First-principles data

According to DFT-HSE06, a Mg(Hf)-N(O) pair in baddeleyite-type hafnia (charge 0, spin 1/2, on the O site with 3 Hf at a mean 2.08 Å, about C1 symmetry, nucleus: Hf with 7 O at 2.05 to 2.25 Å, 3.02 Å from the atom with the most spin) (remark: the isotropic part lacks core polarization) has a principal component of A(¹⁷⁷Hf) with the smallest absolute value of 19.5 MHz, an intermediate-magnitude principal value of the ¹⁷⁷Hf hyperfine tensor of 19.6 MHz and a principal component of A(¹⁷⁷Hf) with the largest absolute value of 26.3 MHz.